Calculated properties

[DFT-r2SCAN] LuAgS2 in I41md: calculated band gap = 1.32 eV
[DFT-HSE06] Cr2S2ClI in Pmm2: calculated band gap = 1.46 eV
[HISS+SOC] SrPd4O8 in R-3m (remark: doubtful): calculated band gap = 0.87 eV
[HSE12s] Co3Pt5 in P4/mmm: calculated band gap = 0.00 eV
[DFT-r2SCAN] CrAl12 in Im-3: calculated band gap = 0.00 eV
[HISS] MoOF4 in C2/c: calculated band gap = 6.43 eV
[DFT-HSE06] MnPtRh2 in P4/mmm, at p = 2.5 GPa: calculated band gap = 0.00 eV
[rev-vdW-DF2] Cs2MoI3Br3 in P-3m1: calculated band gap = 0.00 eV